Computed values

near-interfacial H_i defect in an a-Al2O3/a-Si3N4 stack, 1.1 Å into the amorphous Si3N4 from interface 2, bonded to 1 O at charge +1, bonded to 1 Al + 1 Si at charge -1 by HSE (remark: one site in one model; a metastable level; its depth differs with its charge; this method missed its lab check) => trap energy ET − EV for the +1/0 transition, with respect to the a-Si3N4 valence band 2.43 eV, depth of the (+1/0) defect level below the conduction band edge of amorphous Si3N4 2.01 eV, trap energy ET − EV for the +1/0 transition, with respect to the a-Al2O3 valence band 4.57 eV, depth of the (+1/0) defect level below the conduction band edge of amorphous Al2O3 0.87 eV